Simulation summary

Crystal & Space group & Case & Theory & Remark & Result \\
\hline
BaSrSeTe & R3m & (11-20) slab, film thickness 4.6 Å & PBEsol & - & calculated min. direct gap 2.440 eV \\
Y3NiCu2Al3 & P31m & neutral Al vacancy, 27-atom cell, from the pure elements & PBEsol & - & ΔE$_{f}$ 2.31 eV \\
Cd4SeSPo2 & I-4 & - & HISS+SOC & - & directionally averaged hole effective mass (harmonic mean) 0.102 m_0; enthalpy of mixing ΔH$_{mix}$ from the I-42d end members Cd$_{2}$SPo and Cd$_{2}$SePo 0.600 meV/atom \\
TiNbNi$_{2}$Zn$_{2}$ & - & (10-10) slab, around 15 Å in thickness & HSE06 & - & calculated electronic band gap 0.00 eV \\
Sn$_{3}$Ge$_{4}$Si$_{5}$ & Pm & neutral Ge on the Si site (site 3 of 5), relative to the pure elements, supercell of 24 atoms & TPSS & doubtful: it includes the strain energy of another functional's geometry & ΔE$_{f}$ -0.05 eV \\
Na$_{2}$CaBr$_{4}$ & C2/m & - & PBEsol & - & average distance between Na and its 4 nearest neighbours 2.898 Å \\
Ti$_{4}$Fe$_{5}$Ga & P4/mmm & (101) slab, film thickness 11.4 Å & r²SCAN & doubtful & magnetization M 0.29 μB per atom \\
BaGaSbF & P4/nmm & (101) slab, film thickness 8.3 Å & optB86b-vdW & - & ionization potential 4.03 eV \\
YO & R-3m & - & LDA & doubtful: it includes the strain energy of another functional's geometry & heat of formation -3.26 eV/atom \\
H$_{2}$MnAsO$_{5}$ & C2/c & neutral H vacancy defect, relative to the pure elements, supercell of 36 atoms & HSE06 & not the ground state; doubtful: it includes the strain energy of another functional's geometry & ΔE$_{f}$ 2.46 eV \\
CuRhF$_{6}$ & R-3 & neutral H interstitial, 32 atoms per supercell & r²SCAN & - & largest displacement of a host atom 0.268 Å \\
ScRu$_{2}$RhGa$_{4}$ & R-3m & Ge substitutional on Ga (next to 6 Ga, 3 Rh, 4 Ru and 1 Sc), 1 out of 16 & r²SCAN & - & substitution energy 0.48 eV \\
CuHg$_{2}$BS$_{4}$ & I-4 & (100) slab, film thickness 5.4 Å & HSE06 & - & calculated min. direct gap 2.987 eV \\
HfTi$_{3}$Ni$_{3}$Si$_{5}$ & Pm & - & HSE06 & - & DOS near E$_{F}$ (about ±0.4 eV) 0.469 states/eV per atom \\
Mg2CdZn3S6 & Cm & neutral S vacancy (next to 4 Zn), 24-atom cell, from the pure elements & r²SCAN & - & ΔE$_{f}$ 4.28 eV \\
La2Ni3IrGe4 & Cmm2 & - & BEEF-vdW & - & DOS near E$_{F}$ (about ±0.4 eV) 0.689 states/eV per atom \\